First-principles data

A sheet of WTaS3Te was studied in WC, where its density of states within about 0.2 eV of the Fermi level equals 0.423 states/eV per atom.
AgCu2AuSn2 (I4mm) (+2% biaxial strain in the (100) plane) was studied in revPBE+D3(BJ), where its calculated band gap equals 0.0 eV.
Within SevenNet-l3i5 (machine-learned potential), bismuth cobaltite (R3c) is found to have a volume of 13 Å³/atom.
Within DFT-PBEsol, DyFeNi4 (P-6m2) is found to have a volume of 13 Å³/atom.